## hexagonal Co$_{2}$Tb$_{2}$I in P6$_{3}$/mmc
r²SCAN results
Tb 5d electron count per atom (filled states): 2.2
DOS-weighted average of E − E$_{F}$ over occupied Tb 5d states: -2.59 eV
Co 3d electron count per atom (filled states): 7.8
DOS-weighted average of E − E$_{F}$ over occupied Co 3d states: -2.69 eV
I 5p electron count per atom (filled states): 5.3
DOS-weighted average of E − E$_{F}$ over occupied I 5p states: -5.35 eV

## trigonal Mn$_{2}$Rb$_{3}$GeBr$_{9}$ in P-3m1
r2SCAN+U+rVV10 results
Rb 4p electron count per atom (filled states): 6.0
rubidium 4p band centre (filled states only, valence band top at zero): -10.18 eV
Mn 3d electron count per atom (filled states): 5.2
manganese 3d band centre (filled states only, valence band top at zero): -3.68 eV
Ge 4s electron count per atom (filled states): 1.9
germanium 4s band centre (filled states only, valence band top at zero): -6.16 eV

## tetragonal AlPt$_{5}$Zr in P4/mmm
r²SCAN results
Zr 4d electron count per atom (filled states): 2.9
DOS-weighted average of E − E$_{F}$ over occupied Zr 4d states: -3.46 eV
Pt 5d electron count per atom (filled states): 9.0
DOS-weighted average of E − E$_{F}$ over occupied Pt 5d states: -3.31 eV
Al 3p electron count per atom (filled states): 2.3
DOS-weighted average of E − E$_{F}$ over occupied Al 3p states: -3.89 eV

## trigonal PbCa$_{2}$Rb$_{3}$F$_{9}$ in P-3m1
r²SCAN results
F 2p electron count per atom (filled states): 5.8
fluorine 2p band centre (filled states only, valence band top at zero): -2.57 eV